First-principles data

At the optB88-vdW//r2SCAN+rVV10 level, the reaction O-H* + SiMe2(nOct)(NMe2) → O-SiMe2(nOct)* + HNMe2 (SiMe2(nOct)(NMe2) = (dimethylamino)dimethyl(octyl)silane) on non-crystalline HfO2 with 6.7 surface OH groups per square nanometer (2.39 nm² cell) (remark: r2SCAN+rVV10 missed its lab check on barriers; a lower path may exist; one patch of a glass that a learned potential made) shows a transition-state energy (relative to the separated reactants) of -0.54 eV.

According to r2SCAN+rVV10, the reaction MoCp2H2 → C10H11Mo* + H* (by C-H scission; MoCp2H2 = bis(cyclopentadienyl)dihydridomolybdenum) at a full inhibitor layer of aniline (bound by aniline → C6H6N* + ½ H2; 2.7 per nm²) on clean W(110) (1.48 nm² cell) (remark: not checked against measurements; an unconfirmed saddle; the inhibitors move aside, over an unknown barrier) has a transition-state energy (relative to the separated reactants) of 0.45 eV and an activation barrier (from the adsorbed state) of 1.36 eV.

At the r2SCAN+rVV10 level, the reaction O-[C10H23Si]* + Hf(NMe2)4 → O-Hf(NMe2)3* + [C10H23Si]NMe2 (Hf(NMe2)4 = tetrakis(dimethylamido)hafnium) at a full inhibitor layer of (dimethylamino)dimethyl(octyl)silane (bound by SiMe2(nOct)(NMe2) + H* → SiC10H23* + C2H7N; 2.8 per nm²), less one molecule per cell, on non-crystalline SiO2 with 4.1 surface OH groups per square nanometer (1.45 nm² cell) (remark: not checked against measurements; a higher saddle may lie on the way; an unconfirmed saddle; one patch of a glass that a learned potential made; the reference layer relaxed to a lower form; the slab has a lower form) shows a transition-state energy (relative to the separated reactants) of 1.54 eV and an activation barrier (from the adsorbed state) of 2.41 eV.

At the rev-vdW-DF2//r2SCAN+rVV10 level, the reaction MoO2Cl2 → MoOCl2* + O* at a full inhibitor layer of butanal (bound by butanal → C4H7O* + ½ H2; 3.8 per nm²) on bare Ru(0001) (1.57 nm² cell) (remark: not checked against measurements; a higher saddle may lie on the way; an unconfirmed saddle; the inhibitors move aside, over an unknown barrier) shows a transition-state energy (relative to the separated reactants) of -0.89 eV, an activation barrier (from the adsorbed state) of 0.32 eV and a shift of the transition-state energy by the inhibitor (inhibited less uninhibited surface, each at its best site) of 1.63 eV.

At the HSE06-D3(BJ)//r2SCAN+rVV10 level, the reaction HfCp(NMe2)3 → Hf(C5H5)(NMe2)2* + NMe2* (HfCp(NMe2)3 = (cyclopentadienyl)tris(dimethylamido)hafnium) on (0001) facet of wurtzite-type ZnO bearing 5.6 bridging hydroxyl (OH) groups per square nanometer (1.08 nm² cell) (remark: r2SCAN+rVV10 missed its lab check on barriers; the polar slab has an unscreened field; the saddle may be that of another motion) shows a transition-state energy (relative to the separated reactants) of -1.61 eV.

At the r2SCAN+rVV10 level, the reaction Ru(CO)3(dmbd·H)* + H2 → RuH(CO)3* + dmbd·H2 on TiN(111), with a full layer of O in the places of the next N, and H on one O in three, carrying the product of O-H* + Ru(dmbd)(CO)3 → O-Ru(CO)3(dmbd·H)* (0.93 nm² cell) (remark: not checked against measurements; a higher saddle may lie on the way; the reference surface relaxed to a lower form) shows a transition-state energy (relative to the separated reactants) of 0.75 eV.

At the r2SCAN+rVV10 level, the reaction HfI4 → HfI3* + I* at a full inhibitor layer of butylphosphonic acid (bound by BuPO3H2 → PC4H10O3* + ½ H2; 5.4 per nm²) on clean Cu(111) (1.48 nm² cell) (remark: not checked against measurements; a higher saddle may lie on the way; a surface atom is drawn up, over an unknown barrier; an inhibitor lifts off the surface, over an unknown barrier; an unconfirmed saddle; includes a rearrangement of the surface; the inhibitors move aside, over an unknown barrier) shows a transition-state energy (relative to the separated reactants) of 0.26 eV, an activation barrier (from the adsorbed state) of 0.63 eV and a shift of the transition-state energy by the inhibitor (inhibited less uninhibited surface, each at its best site) of 2.88 eV.

At the r2SCAN+rVV10 level, the reaction MoF6 → MoF5* + F* (opening one of the surface's Si-N bonds) on (0001) surface of β-Si3N4 bearing 6.0 Si-H bonds and 6.0 NH groups per square nanometer (1.50 nm² cell) (remark: this method missed its lab check on barriers; the path was followed in a higher electronic state) shows a transition-state energy (relative to the separated reactants) of 1.37 eV.

According to r2SCAN+rVV10, the reaction MoF6 → MoF4* + F* + F* at a full inhibitor layer of aniline (bound by aniline → C6H6N* + ½ H2; 2.6 per nm²), less one molecule per cell, on clean Mo(110) (1.54 nm² cell) (remark: not checked against measurements; from a constrained structure, not a true saddle) has a transition-state energy (relative to the separated reactants) of -4.44 eV.